First-principles data

[rev-vdW-DF2] Ta₂SiSeTe (P3m1, trigonal): density of states within about 0.2 eV of the Fermi level = 0.268 states/eV per atom
[HSE06] ordered Cs₁.₅K₀.₅AgAs (Pm, monoclinic), on the lattice of Cs3KAg2P2: mean electron effective mass = 0.40 m_e
[PET-MAD-S 1.6+D3(BJ) (machine-learned potential)] Cd₆S₅Te (R3, rhombohedral): volume = 26.3 Å³/atom
[PBEsol+DMFT] BaSrRu2O6 (P63/mmc), at 6 GPa: largest lasting moment of a d shell in the paramagnet = 0.651 μB, largest instantaneous moment of a d shell = 1.637 μB, mass enhancement of the quasiparticles = 1.744
[HSE06] IrPt₄Ni₃ (I4/mmm, tetragonal): density of states within about 0.2 eV of the Fermi level = 0.368 states/eV per atom, spin polarisation near the Fermi level = -25.80 %, largest spin moment on one atom = 1.319 μB
[EAM (force field)] FeCoPdNi (P2/m, monoclinic), +1% biaxial strain in the (001) plane: volume = 12.4 Å³/atom
[PBEsol] CaFeSi₂ (Cmcm, orthorhombic), at 7.5 GPa: density of states within about 0.2 eV of the Fermi level = 0.745 states/eV per atom, largest spin moment on one atom = 0.187 μB
[BEEF-vdW] MnFeCo₆ (Pmmm, orthorhombic): net magnetic moment = 1.47 μB/atom